Calculated properties

Compound, Case, Functional, Remark, Anisotropic hyperfine constant b of ⁹³Nb (A∥ = a + 2b) [MHz]
m-HfO2, "Nb atom occupying a Hf lattice site complexed with a missing O atom, charge -2, spin 1/2, on the O site with 4 Hf at a mean 2.20 Å, about C1 symmetry, nucleus: Nb with 6 O at 2.08 to 2.36 Å, part of the defect and with the most spin", r²SCAN on HSE06 geometries, "transition-metal guests' couplings missed their lab check; the orbital term is left out, and may be large; in a test radical the isotropic part was over 25% off the all-electron value", -60.2